compound & space group & case & theory & result \\
\hline
La2Pt4Sn3Ge & P-4m2 & 119Sn Mössbauer spectrum & r2SCAN & mean isomer shift against CaSnO3 or SnO2 1.58 mm/s \\
RbBa3TaO6 & R-3c & - & r2SCAN & field gradient Vzz (O) -1.15 ×10²¹ V/m²; field gradient's asymmetry (O) 0.75; quadrupole coupling size (O) 0.712 MHz; highest NQR line (O) 0.196 MHz \\
Al$_{2}$Cr$_{3}$TaC$_{2}$ & #156 & - & r2SCAN & electrons per atom (filled shells, Ta 5d) 4.0; band centre from the Fermi level (filled shells, Ta 5d) -3.46 eV; electrons per atom (filled shells, Cr 3d) 5.1; band centre from the Fermi level (filled shells, Cr 3d) -2.64 eV; electrons per atom (filled shells, Al 3p) 2.2; band centre from the Fermi level (filled shells, Al 3p) -3.68 eV \\
RaSb2Cl12 & P1 & - & r2SCAN+rVV10 & mean Bader charge (Ra) 1.70 e; mean Bader charge (Sb) 2.35 e; mean Bader charge (Cl) -0.53 e \\
C$_{24}$H$_{10}$F$_{10}$Hg & #2 & - & r2SCAN+rVV10 & formation energy -0.39 eV per atom \\
Ti$_{3}$InMg$_{2}$S$_{8}$ & #166 & - & r2SCAN & volume 20.6 Å³ per atom \\
AgLi$_{2}$SiF$_{8}$ & #65 & - & r2SCAN & volume 10.9 Å³ per atom \\
CeBaBr$_{6}$ & #9 & - & r2SCAN+rVV10 & volume 37.5 Å³ per atom \\